Task: estimate the r2SCAN molecular dynamics result for one impact of a neutral 50 eV Ar atom on clean (110) surface of molybdenum (75° off-normal incidence, aimed along a line 1.83 Å from one top-layer Mo atom and 1.43 Å from another, substrate temperature 0 K) (remark: not checked against measurements; one trajectory, not a mean).
Answer: residual broken-bond count in the slab 0.00

Q: What does r2SCAN give for diffusion of Ag along the Cu(111)–TaN(0001) coincidence boundary, with N-terminated WC-type TaN (4:3 lattice match, 30° rotation, strains of -0.6% and -0.6% in TaN) (remark: this method missed its lab check; an idealized interface)?
A: The migration energy of the Ag–vacancy pair on Cu sites along [-101] is 0.90 eV and the migration energy of the Ag–vacancy pair on Cu sites along [1-21] is 0.90 eV.

Task: estimate the rev-vdW-DF2//r2SCAN+rVV10 result for the reaction Sn(NMe2)4 → Sn(NMe2)3* + NMe2* (dissociative adsorption) on clean wurtzite ZnO(10-10) surface (1.34 nm² supercell) (remark: r2SCAN+rVV10 missed its lab check on barriers; a lower path may exist; crowded by its periodic images; the saddle may be that of another motion).
Answer: activation barrier from the adsorbed state 1.40 eV and transition state energy with respect to the isolated reactants -1.64 eV

Task: estimate the r2SCAN+rVV10 result for the band of the In-O stretch of O bonded to In and Mo (mixed with the skeletal bend at Mo bonded to As, Cl and two O; skeletal bend at In bonded to three As and O; one mode per cell) at the reacting site after the step MoO2Cl2 → MoO2Cl* + Cl* on pristine InAs(110) (1.6 nm² surface cell) (remark: the product may have lower forms).
Answer: average length of the stretching bonds 2.439 Å, bond-projected interatomic force constant in Cartesian coordinates 0.0 eV/Å² and proportion of the band due to the named motion 39 %

Task: estimate the LAK on r2SCAN geometries result for an O atom (bonded to 2 In and 2 Ga; 2.00 Å from the defect) at an O vacancy with one H 2.4 Å away (charge -1; as H on metal; the missing O was bonded to 1 In, 1 Ga and 2 Zn; the metals nearest to the vacant site are In at 1.7 Å, In at 1.9 Å, Ga at 2.5 Å, In at 2.5 Å and In at 3.4 Å) in amorphous indium gallium zinc oxide with an atomic ratio of In:Ga:Zn = 3:2:1 (remark: such values missed their lab check; a learned potential made the glass; it may ionize in a larger cell; metals trap two of the electrons, and in HSE06 such forms are almost never as stable as charge +1).
Answer: ¹⁷O QCC (C_Q) -4.58 MHz

Task: estimate the r2SCAN result for Sb diffusion by exchange with a vacancy in nickel monoaluminide (space group Pm-3m) (initial Sb substitution on the Ni sublattice with an Ni vacancy, most stable pair places Sb on an Al site, chemical-potential bounds set by the pure elements or zero vacancy formation energy, no other compounds considered) (remark: this method missed its lab check; may not be converged with the cell's size; an upper bound; diffusion in real samples may be far faster).
Answer: diffusion activation energy at the equilibrium vacancy concentration under Ni-rich conditions 2.89 eV and diffusion activation energy at the equilibrium vacancy concentration under Al-rich conditions 1.84 eV

Q: What does r2SCAN+rVV10 give for the band of the bend of OH bonded to two Hf (mixed with the antisymmetric Hf-O stretch of OH bonded to two Hf; the 5th highest in wavenumber of 6 such; 3 modes per cell) at the reacting site before the step O-H* + O-HfCl3* → (O)2HfCl2* + HCl (earlier: HfCl4 binds at O-H and loses Cl as HCl) on amorphous HfO2 with 6.7 OH/nm² (1.2 nm² surface cell) (remark: one small patch, and a learned potential made the glass)?
A: The proportion of the band due to the named motion is 72 %.

Q: What does RPBE//rev-vdW-DF2 give for Al(N(CH3)2)(iPr-amd) adsorbed on Al/Cu-terminated θ-CuAl2(101) (iPr-amd: N,N'-diisopropylacetamidinate) (remark: the same calculation in rev-vdW-DF2 missed its lab check)?
A: The ΔE_f [Al(s), CH4(g), NH3(g), H2(g) reference] is 9.25 eV.

Task: estimate the transition-state theory on RPBE with r2SCAN+rVV10's prefactor result for a single aluminum atom on the (100) face of tungsten (remark: the same calculation in r2SCAN+rVV10 missed its lab check on barriers; the prefactor is assumed, and may be tenfold off).
Answer: adatom-surface atom exchange rate per path at 25 °C 3.3e-17 s⁻¹, adatom-surface atom exchange rate per path at 100 °C 2.7e-11 s⁻¹, adatom-surface atom exchange rate per path at 250 °C 0.00015 s⁻¹ and adatom-surface atom exchange rate per path at 400 °C 0.81 s⁻¹

Task: estimate the transition-state theory on r2SCAN+rVV10 with RPBE's prefactor result for a single Mg atom adsorbed at an A-type, square-microfaceted step of Ni(111) (remark: this method missed its lab check on barriers).
Answer: rate constant k(25 °C) per path for descent of the step by hopping 1700 s⁻¹, rate constant k(100 °C) per path for descent of the step by hopping 120000 s⁻¹, rate constant k(250 °C) per path for descent of the step by hopping 1.5e+07 s⁻¹ and rate constant k(400 °C) per path for descent of the step by hopping 2.2e+08 s⁻¹

Task: estimate the G0W0@ωB97X-D3(BJ)//ωB97X-D3(BJ) result for gaseous tmeda (name: tetramethylethylenediamine).
Answer: binding energy of occupied level 7, counted from the highest, with levels of like energy grouped 14.0 eV, binding energy of occupied level 8, counted from the highest, with levels of like energy grouped 14.8 eV, binding energy of occupied level 9, counted from the highest, with levels of like energy grouped 15.4 eV, binding energy of occupied level 10, counted from the highest, with levels of like energy grouped 15.9 eV, binding energy of occupied level 11, counted from the highest, with levels of like energy grouped 16.5 eV and binding energy of occupied level 12, counted from the highest, with levels of like energy grouped 18.6 eV

Q: What does rev-vdW-DF2 give for the band of the Si-O stretch of OH bonded to Si (mixed with the motion of the slab's own bonds; bend of OH bonded to Si; 2 modes per cell) at the reacting site after the step O-H* + HfCl4 → O-HfCl3* + HCl on Si0.5Ge0.5(100) decorated with OH on each dimer's Si atom and H on its Ge atom, zigzag along the row (1.2 nm² surface cell) (remark: not checked against measurements; one random arrangement of the alloy; the product may have lower forms)?
A: The infrared intensity I_⊥ (per cell, field perpendicular to the surface plane) is 0.1 km/mol.

Task: estimate the r2SCAN result for Rh_Pb in tetragonal lead titanate (remark: this charge state isn't settled).
Answer: Bader charge on Rh for defect charge state q = +2 1.59 e and Bader charge on Rh for defect charge state q = +1 1.35 e

Task: estimate the rev-vdW-DF2//r2SCAN+rVV10 result for the etch step (*Ge)GeH2F + HF(g) + H2O(g) → *GeH + GeH2F2(g) + H2O(g) (HF breaking the last Ge-Ge back bond, with H2O as the proton's relay) on hydrogen-terminated germanium (111) with one Ge-H bond per top-layer atom (cell area 1.25 nm²) (remark: not checked against measurements).
Answer: simultaneous adsorption energy of both reactant molecules (below zero when bound) -0.92 eV, overall reaction energy (isolated reactants to isolated products) 0.01 eV, ΔE (separated reactants → adsorbed products) -0.44 eV and product desorption energy (total for both gas molecules) 0.45 eV

Task: estimate the harmonic transition-state theory on r2SCAN+rVV10//rev-vdW-DF2 result for PH2(ads) → PH(ads) + H(ads) on RuAl(110) with mixed Al/Ru termination (remark: the same calculation in rev-vdW-DF2 missed its lab check on barriers; the saddle is mainly another motion than the bond's breaking; the slab's lower magnetic state isn't used).
Answer: log₁₀ of the forward rate constant k_f (s⁻¹) at 200 °C 9.1, log₁₀ of the forward rate constant k_f (s⁻¹) at 300 °C 9.8, log₁₀ of the forward rate constant k_f (s⁻¹) at 400 °C 10.3 and log10 k_b (s⁻¹ per site, unit coverages) at 300 °C 5.4

Task: estimate the r2SCAN result for an O atom (bonded to 2 In, 1 Ga and 1 Zn at 1.89 to 2.43 Å) in amorphous indium gallium zinc oxide with an atomic ratio of In:Ga:Zn = 2:3:1 (undefected host, quenched structure no. 5) (remark: such values missed their lab check; a learned potential made the glass).
Answer: ¹⁷O QCC (C_Q) -3.65 MHz and electric-field-gradient (EFG) asymmetry η 0.86

Task: estimate the LDA result for CdI2-type ZnBr2 on PtSe2 in antiparallel AbC BaC stacking (sites labeled bottom to top, uppercase for anions and lowercase for cations, strained to the same lattice parameter) (remark: not checked against measurements).
Answer: E_v vs. top-surface vacuum level -5.732 eV and CBM vs. vacuum (top surface) -4.332 eV

Task: estimate the G0W0@ωB97X-D3(BJ)//ωB97X-D3(BJ) result for gaseous Cr(acac)2 (name: bis(acetylacetonato)chromium) (remark: not checked against measurements).
Answer: binding energy of occupied level 13, counted from the highest, with levels of like energy grouped 12.6 eV, binding energy of occupied level 14, counted from the highest, with levels of like energy grouped 13.0 eV, binding energy of occupied level 15, counted from the highest, with levels of like energy grouped 13.5 eV, binding energy of occupied level 16, counted from the highest, with levels of like energy grouped 13.6 eV, binding energy of occupied level 17, counted from the highest, with levels of like energy grouped 14.1 eV and binding energy of occupied level 18, counted from the highest, with levels of like energy grouped 14.2 eV

Task: estimate the LAK with a full core hole on r2SCAN geometries result for an O atom (neighbours In at 2.07 Å (which has 5 O), In at 2.09 Å (6 O), In at 2.09 Å (6 O)) in amorphous indium-gallium oxide (1:1 In:Ga) (pristine, quenched model 8, 1 eV broadening, energies calibrated against the measured ZnO peak) (remark: such values missed their lab check; a learned potential made the glass).
Answer: rising-edge energy at 0.25 Mb in the O K-edge absorption spectrum 531.35 eV, O K-edge XAS centroid (528–548 eV) 538.35 eV, energy of the 1st of 2 peaks in the oxygen K-edge X-ray absorption spectrum 532.9 eV and energy of the 2nd of 2 peaks in the O K-edge XANES 538.4 eV

Q: What does PBEsol ΔSCF on r2SCAN+rVV10 geometries give for an F atom (bonded to B, and to Mg of the surface; one of 2 alike) of intact adsorbed BF3 on bare MgO(100) (coverage 0.71 per nm²) (remark: its lab check passed, but had no case like this)?
A: The F 1s core-level binding energy (CLBE, from the surface's pre-adsorption vacuum level, aligned to one measured peak) is 691.00 eV.

Q: What does r2SCAN give for a Ga atom (bonded to 4 O; 3.38 Å from the defect) at an O vacancy holding one H (charge +1; as H on metal; the missing O was bonded to 3 Ga; nearest metals Ga at 1.9 Å, Ga at 2.0 Å, Ga at 2.3 Å, Ga at 3.4 Å and Ga at 3.4 Å) in amorphous gallium-zinc oxide (5:1 Ga:Zn) (remark: such values missed their lab check; a learned potential made the glass)?
A: The ⁷¹Ga quadrupolar coupling constant C_Q is 16.3 MHz and the electric-field-gradient (EFG) asymmetry η is 0.76.

Q: What does r2SCAN give for an O atom (bonded to 1 In and 3 Zn; 3.74 Å from the defect) at an O vacancy holding one H (charge -1; as H on metal; the missing O was bonded to 1 In and 3 Zn; nearest metals Zn at 1.7 Å, Zn at 1.9 Å, In at 2.1 Å, Zn at 2.6 Å and Zn at 2.9 Å) in amorphous indium-zinc oxide (1:5 In:Zn) (remark: such values missed their lab check; a learned potential made the glass; it may ionize in a larger cell; metals trap two of the electrons, and in HSE06 such forms are almost never as stable as charge +1)?
A: The ¹⁷O QCC (C_Q) is 2.09 MHz and the electric-field-gradient (EFG) asymmetry η is 0.89.

Q: What does r2SCAN on r2SCAN+rVV10 geometries give for an M-phase (P21/c) Hf0.5Zr0.5O2 (001) film with 6 layers of metal ions and vacuum on both sides (Hf/Zr alternating planes, 2×1 cell, bare surfaces, 2 Lu_Hf and 1 V_O per 53 Å² cell, dopants in the subsurface cation layer of the face whose vacuum level was lower before doping) (remark: not checked against measurements)?
A: The Lu substitution energy, bixbyite-structure Lu2O3 consumed and monoclinic HfO2 produced is 0.496 eV per Lu and the doping-induced change in the vacuum-level step (face with the higher undoped vacuum level minus face with the lower) is -0.61 eV.

Q: What does HISS give for hafnium on the indium site near the interface of a-HfO2 on a-In3GaZn2O8 (4.6 Å into the amorphous In3GaZn2O8 from interface 1, at a site bonded to 6 O, Fermi level at the VBM of amorphous In3GaZn2O8, against hcp Hf and tetragonal In) (remark: one site in one model; a hybrid's energy for a metal is a doubtful reference; not checked against measurements)?
A: The defect formation energy E_f for q = +1 is -8.81 eV.